Computed values

With transition-state theory on r2SCAN+rVV10, we obtain for (cyclopentadienyl)indium adsorbed on a full inhibitor layer of (dimethylamino)trimethylsilane (bound by SiMe3(NMe2) + H* → SiC3H9* + C2H7N; 2.8 per nm²) on OH-terminated amorphous SiO2 (4.1 OH nm⁻²) (1.45 nm² surface unit cell, gas-phase pressure of 10 Pa) (remark: not checked against measurements; one patch of a glass that a learned potential made; the slab has a lower form; with estimated vibrations) a log10 θ_mol,eq (fractional, non-reactive) at 250 °C of -8.8.